Computed values

compound & symmetry & method & remark & formation energy from the elements [eV per atom] \\
\hline
SrCaNi₃ & P3m1 & DFT-LDA & doubtful: it includes the strain energy of another functional's geometry & -0.11 \\
KYSiSe₃S & P2₁ & HSE06 hybrid DFT & - & -1.45 \\
Sr₄Pd₈Bi₃Sb & Fmm2 & r²SCAN+SOC & doubtful: it includes the strain energy of another functional's geometry & -0.67 \\
Sc₄SnSbTe₂ & P2/m & HSE06 hybrid DFT & - & -1.14 \\
CsAlTe₂ & C2/c & PET-OMAD-S (machine-learned potential) & - & -0.80 \\
Cu₂ZnAlGa & Fmm2 & r2SCAN meta-GGA & - & -0.13 \\
Mo₅WFe₂S₈ & P1 & GGA-PBEsol & - & -0.62 \\
BaCa₃Sn₂Sb₄ & C2 & r2SCAN meta-GGA & doubtful: it includes the strain energy of another functional's geometry & -0.78 \\